Computed values

formula; system; functional; remark; ⁷¹Ga C_Q [MHz]
reduced-density amorphous InGaZnO4 (ρ = 4.75 g cm⁻³); Ga atom (bonded to 4 O at 1.85 to 1.88 Å) (the higher in coupling of 2 such), defect-free, quenched sample 6; LAK on r2SCAN geometries; "such values missed their lab check; a learned potential made the glass"; 19.5